compound, symmetry, functional, remark, E_f [eV atom⁻¹]
Sn6SiO8, F-43m, HSE, -, -1.54
tetragonal HfFeGe, P4/nmm, r2SCAN+rVV10, -, -0.41
TaMo2Se4S2, Cm, r2SCAN+D3(BJ), -, -0.91
cubic Fe13Sn3, Pm-3m, PET-OMat-S (machine-learned potential), -, 0.06
monoclinic In2Ga3P2Sb3, Cm, PBEsol+D3(BJ), doubtful: it includes the strain energy of another functional's geometry, -0.09
monoclinic NbSn2PtTe8, P2/m, DFT-LDA, doubtful: it includes the strain energy of another functional's geometry, -0.18
rhombohedral Pt3Cu, R-3m, HSE, doubtful: it includes the strain energy of another functional's geometry, -0.11
orthorhombic NbV2W9, Immm, r²SCAN, -, -0.07
cubic AuNiSb, F-43m, r²SCAN, -, -0.07
tetragonal Zr4N3, I4/mmm, HSE, doubtful: it includes the strain energy of another functional's geometry, -1.61
orthorhombic Sr2IrGe, Amm2, GGA-PBEsol, -, -0.44
monoclinic SnPt2STe5, Cm, MS1, doubtful: it includes the strain energy of another functional's geometry, -0.28